- Y$_2$Sc$_2$Te$_3$Se$_2$S$_2$ (P2/m): perturbation theory (r2SCAN) electronic relative permittivity ε$_{el}$ provided to AMSET 8.1
- Si$_3$H$_4$ (P3): G₀W₀@r2SCAN minimum direct G0W0 band gap (r2SCAN starting point) 3.35 eV, offset of the smallest direct gap above the band gap in G0W0 starting from r2SCAN 0.11 eV
- W7MoTe16 (Pm): hybrid DFT (HSE06) ΔH$_f$ -0.18 eV per atom
- MgZn$_2$Sb$_2$ (P$\bar{3}$m1): hybrid DFT (HSE06) calculated electronic band gap 0.00 eV
- CuCmO$_2$ (R$\bar{3}$m), temperature: 300, grain: 50: r2SCAN+U four-phonon scattering fraction for heat-carrying modes at room temperature from the Boltzmann transport equation with r2SCAN+U 17.4 %, thermal-conductivity-weighted median phonon mean free path Λ$_{50}$ at room temperature (Boltzmann transport, r2SCAN with Hubbard U) 11.9 nm, ratio of polycrystalline (50 nm grains) to single-crystal lattice thermal conductivity at room temperature in r2SCAN+U 69 %
- CuScS$_2$ (P3m1): r2SCAN+rVV10 ΔH$_f$ -1.50 eV per atom
- PbSe$_2$ (Pa$\bar{3}$): hybrid DFT (HSE06) calculated minimum direct band gap 1.22 eV
- BeSiO$_3$ (R$\bar{3}$c), temperature: 300, grain: 20: DFT (r2SCAN) largest principal value of the r2SCAN BTE lattice thermal conductivity tensor at room temperature 14.74 W/(m K), lattice contribution to the thermal conductivity at room temperature (directional average, single isotope per element, r2SCAN + BTE) 13.83 W/(m K), relative weight of four-phonon processes in the scattering of heat-conducting phonons at room temperature (r2SCAN Boltzmann transport) 15.7 %, phonon mean free path at which the normalized cumulative κ$_L$ reaches 0.5 (BTE with r2SCAN, T = 300 K) 8.0 nm, κ$_L$ along a at room temperature (BTE, r2SCAN) 13.31 W/(m K), phonon thermal conductivity along b at room temperature from r²SCAN Boltzmann transport calculations 13.31 W/(m K)
- Zr$_8$Ta$_3$SbO$_{26}$ (C2): Boltzmann equation in r2SCAN relative coherence contribution to the lattice thermal conductivity at room temperature (BTE, r2SCAN) 15.99 %, mean relative phonon linewidth at room temperature (r2SCAN) 1.7 %, average κ$_L$ (r2SCAN, 300 K) 5.02 W/(m K)
- K$_2$ZnV$_2$O$_7$ (P4$_2$/mnm), (101) face: r2SCAN+U γ$_{surf}$ 0.46 J/m²
- CoBO3 (R-3c), temperature: 300: DFT (r2SCAN) largest principal value of the r2SCAN BTE lattice thermal conductivity tensor at room temperature 70.51 W/(m K), lattice contribution to the thermal conductivity at room temperature (directional average, single isotope per element, r2SCAN + BTE) 69.10 W/(m K), relative weight of four-phonon processes in the scattering of heat-conducting phonons at room temperature (r2SCAN Boltzmann transport) 2.0 %, phonon mean free path at which the normalized cumulative κ$_L$ reaches 0.5 (BTE with r2SCAN, T = 300 K) 127.9 nm, κ$_L$ along a at room temperature (BTE, r2SCAN) 70.51 W/(m K), phonon thermal conductivity along b at room temperature from r²SCAN Boltzmann transport calculations 70.51 W/(m K)
- Li$_5$Cu$_2$Si$_2$ (P$\bar{3}$m1): DFT (r2SCAN) ρ 3.11 g/cm³, ΔE vs. competing phases 67 meV atom⁻¹, atomisation energy per atom 2.99 eV per atom, total density of states (TDOS) at E$_F$ 0.22 per eV per atom
- Cs$_4$Mg$_3$Cl$_{10}$ (Cmce): DFT (r2SCAN) shear modulus G 10 GPa, Young's modulus E 25 GPa
- PtPSCl (Pc), (010) face: DFT (r2SCAN) γ$_{surf}$ 0.73 J/m²
- NbS$_2$ (R$\bar{3}$m): DFT (r2SCAN) spin polarization of the current (negative for minority spin) 0.00 %, minimum plasma energy ħω_p over all directions 1.59 eV, maximum directional plasma frequency ω$_p$,max 5.20 eV, resistivity scaling figure of merit ρ$_0$ × λ 13.5 10⁻¹⁶ Ω m², ρ$_{0λ}$ along the optimal transport axis 9.6 10⁻¹⁶ Ω m², resistivity scaling figure of merit ρ$_0$ × λ (worst axis) 66.4 10⁻¹⁶ Ω m²
- KNaLiAs (Pmn2$_1$): DFT (r2SCAN) ΔH$_f$ -0.57 eV per atom
- triclinic GeNO3P (P1, No. 1), (1-10)-oriented surface: DFT (r2SCAN) (remark: may be polar) γ$_{surf}$ 1.41 J/m²
- Cu$_2$BeO$_2$ (I4/mmm): DFT (r2SCAN) Fröhlich coupling constant for electrons 0.44, large-polaron binding energy E$_p$ (electrons) 41.4 meV, electron large-polaron effective mass 0.767 m₀, Fröhlich α$_h$ 0.90, large hole polaron binding energy 86.3 meV, hole large-polaron effective mass 3.527 m₀
- Cs$_4$Hg$_3$ZnIn$_2$Ga$_2$Te$_{12}$ (C2/c), temperature: 300: Boltzmann equation in r2SCAN average κ$_L$ at room temperature (BTE, r2SCAN) 0.23 W/(m K), 300 K lattice thermal conductivity (LTC) in the lowest-κ direction from r2SCAN Boltzmann transport calculations 0.16 W/(m K), max-to-min anisotropy ratio of the phonon thermal conductivity at room temperature from r²SCAN BTE calculations 1.69, mean relative phonon linewidth at room temperature (r2SCAN) 6.1 %, proportion of the phonon thermal conductivity due to interband tunnelling at room temperature in r2SCAN 49 %
- NbNF$_2$ (I4cm): DFT (r2SCAN) calculated electronic band gap 0.92 eV
- Sr$_3$BP$_3$ (P6$_3$/m): hybrid DFT (HSE06) calculated minimum direct band gap 1.99 eV, ρ 3.20 g/cm³, ΔE vs. competing phases 158 meV atom⁻¹
- spinel CdIn2Se4 (Fd-3m), (210) surface: r2SCAN+rVV10 γ$_{surf}$ 0.58 J/m²
- NiRh$_3$O$_6$ (R3): DFT (r2SCAN) V/N 10.3 A^3/atom
- Hf$_2$Be$_2$C$_3$ (R$\bar{3}$m): DFT (r2SCAN) ΔH$_f$ -0.70 eV per atom